Simulation summary

Q: What does HSE06 give for Y on Zr's site in monoclinic ZrO2 in P21/c (charge +1, spin 1, about C1 symmetry, nucleus: Zr with 7 O at 2.09 to 2.17 Å, 2.17 Å from the atom with the most spin) (remark: a lower, rearranged state exists; the isotropic part is numerically unsure by about 3 MHz; the isotropic part lacks core polarization)?
A: The a_iso(⁹¹Zr) is 12.9 MHz.